Simulation summary

compound & symmetry & system & functional & remark & IP [eV] \\
\hline
InAl5As6 & C2 & (100) surface, 12.2 Å film & EV93 & - & 5.04 \\
(1 0 0) TeSe$_{5}$ surface & C2 & film thickness 15.8 Å & r²SCAN & - & 5.71 \\
Ca2SnO4 & Pbam & (100) surface, 14.3 Å film & optB88-vdW & - & 5.57 \\
nickel dioxide & - & substitutional fluorine impurity at the oxygen site in a sheet, 1 in every 24 substituted & r²SCAN+rVV10 & doubtful & 7.51 \\
CdZn4O5 & I-4 & (100) surface, 7.3 Å film & r²SCAN+D4 & - & 6.11 \\
SrCuAs & P63/mmc & (11-20) surface, 8.4 Å film & r²SCAN+SOC & - & 3.45 \\
(10-10) NaKRbSb surface & P-3m1 & film thickness 9.7 Å & MS1 & - & 2.36 \\
(11-20) CuMgAs surface & P3m1 & film thickness 4.1 Å & HSE12s & - & 5.09 \\
TlScGeCl$_{6}$ & - & film, in (11-20) orientation,, ~10 Å thick, indexed on the ordered crystal's axes, outermost Cl replaced by I & HSE06 & - & 7.10 \\
Pt$_{2}$MnSe$_{6}$ & - & 2D form & sX-LDA & doubtful & 5.62 \\
(11-20) ScKSe$_{2}$ surface & R-3m & film thickness 9.9 Å & PBEsol & - & 4.38 \\
(0 1 0) Cu$_{2}$GeS$_{2}$Se surface & Imm2 & film thickness 16.8 Å & GAM & - & 4.64 \\